Computed values

compound  system  method  remark  result
isolated slab with 8 metal-atom layers built from bulk ferroelectric Pca21 HfO2 in the (011) orientation  polar axis c, bare, faces named by its polarization as cut  r2SCAN+rVV10  not checked against measurements; the film left that phase as it relaxed, and what it became depends on the search  slab energy in excess of the bulk crystal divided by the total area of both surfaces 1.796 J/m2; excess energy over the monoclinic bulk crystal (space group P21/c) 565.3 meV per cation; vacuum level step across the film (positive-polarization side minus negative-polarization side) 0.00 eV
isolated slab with 7 metal-atom layers built from bulk ferroelectric Pca21 Hf0.5Zr0.5O2 in the (011) orientation  polar axis c, Hf and Zr in alternate planes, bare  HSE06 on r2SCAN+rVV10 geometries  not checked against measurements; includes the effect of the field from its faces' net charge; it may have no barrier to the lower form; only metastable  slab energy in excess of the bulk crystal divided by the total area of both surfaces 1.648 J/m2; excess energy over the monoclinic bulk crystal (space group P21/c) 617.4 meV per cation
a free-standing (100) film of 8 cation layers cut from tetragonal (P42/nmc) ZrO2  indexed on a 3.6 × 3.6 × 5.2 Å cell, 2×1 cell, bare  r2SCAN on r2SCAN+rVV10 geometries  not checked against measurements; the film left that phase as it relaxed, and what it became depends on the search  slab energy in excess of the bulk crystal divided by the total area of both surfaces 1.311 J/m2; excess energy over the monoclinic bulk crystal (space group P21/c) 462.4 meV per cation; magnitude of the vacuum-level step across the film 0.00 eV
(10-10) slab in vacuum with 2 cation layers cleaved from bulk wurtzite ZnO (space group P6_3mc)  bare  r2SCAN on r2SCAN+rVV10 geometries  not checked against measurements; the film left that phase as it relaxed, and what it became depends on the search  slab energy in excess of the bulk crystal divided by the total area of both surfaces 1.030 J/m2; energy relative to bulk wurtzite (P63mc) 539.9 meV per cation; magnitude of the vacuum-level step across the film 0.00 eV